First-principles data

Task: estimate the MACE-MPA-0 (machine-learned potential) result for Al incorporated on the Co sublattice in CCoLa2Mg (P4/mmm) (substituted fraction x = 1/6).
Answer: energy of substitution 0.0 eV

Q: What does DFT (LDA) give for Bi substituting for Sb in NiSnSb (R-3m) (1 in 8) (remark: doubtful: it includes the strain energy of another functional's geometry)?
A: The energy of substitution is 0.2 eV.

Task: estimate the DFT-PBEsol result for Al incorporated on the Ga sublattice in CdGaSbTe (R3m) (substituted fraction x = 1/7).
Answer: energy of substitution -0.1 eV

Q: What does DFT (LDA) give for Sb incorporated on the Te sublattice (site 4 of 5) in Hg5SeTe5Zn (P1) (substituted fraction x = 1/15) (remark: doubtful: it includes the strain energy of another functional's geometry)?
A: The energy of substitution is 0.9 eV.

Task: estimate the r2SCAN+D3(BJ) result for Rh substituting for Se in beta-GaSe (P63/mmc) (1 in 16) (remark: doubtful).
Answer: energy of substitution 3.1 eV

Q: What does DFT-PBEsol give for Pd substituting for Au (site 2 of 5) in Au14ZnIn (P4/mmm) (1 in 28)?
A: The energy of substitution is -0.3 eV.

Task: estimate the DFT (r2SCAN) result for O incorporated on the N sublattice in C3Hf4MoN2 (R-3m) (substituted fraction x = 1/6).
Answer: energy of substitution -1.5 eV

Task: estimate the DFT-PBEsol result for vanadium incorporated on the Ga sublattice in GaN (substituted fraction x = 1/24).
Answer: energy of substitution 0.7 eV

Q: What does AM05 give for S substituting for Se in Bi2O2Se (I4/mmm) (1 in 5) (remark: doubtful: it includes the strain energy of another functional's geometry)?
A: The energy of substitution is 0.2 eV.

Task: estimate the PET-MAD-S 1.6 (machine-learned potential) result for Sb incorporated on the Se sublattice (site 2 of 8) in Hf2Se8SnZr (P3m1) (substituted fraction x = 1/24) (remark: doubtful: it includes the strain energy of another functional's geometry).
Answer: energy of substitution 2.7 eV

Task: estimate the DFT-PBEsol result for Br substituting for O (site 1 of 4) in SrAl4O7 (C2/c) (1 in 28).
Answer: energy of substitution 6.1 eV

Q: What does SG4 give for Nb incorporated on the Hf sublattice in Al5HfIr (P4/mmm) (substituted fraction x = 1/4)?
A: The energy of substitution is 0.7 eV.

Q: What does hybrid DFT (HSE06) give for Al incorporated on the Ge sublattice (site 3 of 3) in AgGe4Pt3Sr2 (C222) (substituted fraction x = 1/12)?
A: The energy of substitution is -0.2 eV.

Task: estimate the r2SCAN+rVV10 result for Mo incorporated on the Nb sublattice in MnNbPd2 (P4/mmm) (substituted fraction x = 1/8) (remark: doubtful).
Answer: energy of substitution 0.9 eV

Q: What does hybrid DFT (HSE06) give for Ta substituting for Hf in HfTiGe (P31m) (1 in 9) (remark: doubtful: it includes the strain energy of another functional's geometry)?
A: The energy of substitution is 0.4 eV.

Q: What does hybrid DFT (HSE06) give for Ti substituting for W in Zr2WMo3 (R-3m) (1 in 4)?
A: The energy of substitution is 0.0 eV.

Task: estimate the PET-OMat-S (machine-learned potential) result for Ga incorporated on the Cu sublattice in stannite CdCu2GeSe4 (substituted fraction x = 1/8).
Answer: energy of substitution 0.5 eV

Q: What does vdW-DF3-opt1 give for K incorporated on the Ba sublattice in As2BaCaCd (Cmc2_1) (substituted fraction x = 1/6) (remark: doubtful: it includes the strain energy of another functional's geometry)?
A: The energy of substitution is 1.8 eV.

Q: What does DFT (r2SCAN) give for Br incorporated on the Se sublattice (site 2 of 6) in Bi3InSe6 (P2_1/m) (substituted fraction x = 1/24) (remark: doubtful)?
A: The energy of substitution is -0.4 eV.

Q: What does DFT (r2SCAN) give for Ni incorporated on the Cu sublattice in AuCu3 (P6_3/mmc) (substituted fraction x = 1/18) (remark: doubtful)?
A: The energy of substitution is 0.2 eV.

Q: What does mBEEF give for Ge substituting for Ga in MgGa2SnAs4 (I-42m) (1 in 8) (remark: doubtful: it includes the strain energy of another functional's geometry)?
A: The energy of substitution is 1.3 eV.

Q: What does DFT (r2SCAN) give for Cd incorporated on the Ga sublattice in Ga3O7V (R3m) (substituted fraction x = 1/9)?
A: The energy of substitution is 4.0 eV.

Task: estimate the DFT-PBEsol result for Se incorporated on the As sublattice (site 1 of 2) in Al3As2P (P6_3mc) (substituted fraction x = 1/16) (remark: doubtful).
Answer: energy of substitution 0.4 eV

Task: estimate the DFT-PBEsol result for Sb incorporated on the Bi sublattice in Bi6In8Mg (R-3) (substituted fraction x = 1/12).
Answer: energy of substitution -0.1 eV

Task: estimate the DFT (r2SCAN) result for C substituting for N in Zr2VPdN (P4/mmm) (1 in 6) (remark: doubtful: the cells may be in different spin or electronic states, so their differences needn't come from the stated change).
Answer: energy of substitution 1.1 eV

Task: estimate the DFT-PBEsol result for Mg incorporated on the Al sublattice (site 2 of 4) in kyanite (Al2O5Si) (substituted fraction x = 1/8).
Answer: energy of substitution 3.4 eV

Task: estimate the mBEEF result for Cl substituting for Te in Pd7SnP2Te2 (I4/mmm) (1 in 4) (remark: doubtful: it includes the strain energy of another functional's geometry).
Answer: energy of substitution 0.4 eV

Task: estimate the hybrid DFT (HSE06) result for Pt incorporated on the Au sublattice (site 2 of 3) in Au4InSn3Sr2 (C222) (substituted fraction x = 1/12).
Answer: energy of substitution -0.7 eV

Task: estimate the N12 result for Zn incorporated on the Si sublattice (5-fold site) in Cu4La2MgSi3 (C222) (substituted fraction x = 1/9).
Answer: energy of substitution 1.4 eV

Task: estimate the DFT-PBEsol result for Ir incorporated on the Co sublattice in AgAl4Co2Ni (C2/m) (substituted fraction x = 1/8).
Answer: energy of substitution -0.6 eV

Task: estimate the hybrid DFT (HSE06) result for Co incorporated on the Ni sublattice in IrNi3Si4 (R3) (substituted fraction x = 1/12) (remark: doubtful: it includes the strain energy of another functional's geometry).
Answer: energy of substitution 0.1 eV

Q: What does PET-OMat-S (machine-learned potential) give for N incorporated on the S sublattice (next to 3 Ti) in PtS4Ti (P-3m1) (substituted fraction x = 1/16) (remark: doubtful: it includes the strain energy of another functional's geometry)?
A: The energy of substitution is 1.2 eV.